Ge2N2O (space group Cmc21, No. 36) / PBEsol / isotropic shear modulus μ (Hill approximation) 59.86 GPa / Young's modulus E in the Hill approximation 143.1 GPa / ν (Hill average) 0.195 / longitudinal sound velocity v_l (polycrystalline) 5.902 km/s / polycrystalline transverse sound velocity 3.633 km/s / Debye temperature Θ_D from the average sound velocity 496.9 K